DFT results

CoRh3Pt12 [P4/mmm, #123] / HSE / theoretical E_g 0.00 eV
C16H14O4 [P-1, #2] / HSE / theoretical E_g 2.78 eV
Y2NiPd [Pmn21] / r²SCAN / theoretical E_g 0.00 eV
CrH2Cl6 [C2/c, #15] / HSE / theoretical E_g 1.11 eV
Li3Tl3MnCl8 [R-3m, #166] / HSE / theoretical E_g 2.87 eV
MnScCl5 [C2/c] / r²SCAN+U+rVV10 / theoretical E_g 3.59 eV
K2SrZrTe4 [P2/m, #10] / r²SCAN+rVV10 / theoretical E_g 0.48 eV
CaTi4S8 [C2/m, #12] / HSE / theoretical E_g 0.00 eV
RbNa2NiO2 [I4/mmm] / HSE / theoretical E_g 3.02 eV
K2CuF8 [C2/m] / HSE / theoretical E_g 2.31 eV
Sr3CoRhO6 [C2/c, #15] / HSE / theoretical E_g 1.72 eV
ZnFeO(BO3) [Pmc21] / HSE / theoretical E_g 3.10 eV
La4PtSe2S [P2/m, #10] / HSE / theoretical E_g 0.00 eV
ordered Sr0.5Ca0.5At2 [P2/m, #10] / HSE / theoretical E_g 3.71 eV
C11H12Cl2N2OS [P-1, #2] / HSE / theoretical E_g 4.13 eV
AcCo4O8 [C2/m, #12] / r²SCAN+U / theoretical E_g 1.24 eV
Rb2VSeS2 [C2/m, #12] / HSE / theoretical E_g 1.98 eV
Pd4AuTe8 [R-3m, #166] / r²SCAN+rVV10 / theoretical E_g 0.00 eV
Rb3Ac3HfO8 [R-3m, #166] / HSE / theoretical E_g 3.84 eV
AuS [C2/c, #15] / HSE / theoretical E_g 0.00 eV
PuP2O7 [Pa-3, #205] / r²SCAN+U / theoretical E_g 2.07 eV
C2H9B3Cl2N4 [P-1] / HSE / theoretical E_g 5.42 eV
L12-ordered NiPd3 / HSE / theoretical E_g 0.00 eV
La3AuO6 [P2/m, #10] / HSE / theoretical E_g 3.38 eV
Tl2TcOF5 [Fmm2, #42] / r²SCAN+rVV10 / theoretical E_g 0.00 eV
NaCuTe [P4/nmm] / HSE / theoretical E_g 1.68 eV
Mn6GaGe [P-6m2, #187] / r²SCAN / theoretical E_g 0.00 eV
Hf2Pd6Au [C2/m] / r²SCAN / theoretical E_g 0.00 eV
SrSn2Te3 [P-3m1, #164] / HSE / theoretical E_g 1.03 eV
SrTh(CN2)3 [R3, #146] / r²SCAN / theoretical E_g 3.83 eV
K3Bi2ScS6 [C2/m, #12] / HSE / theoretical E_g 2.63 eV
Lu3SCl7 [P3m1] / HSE / theoretical E_g 4.95 eV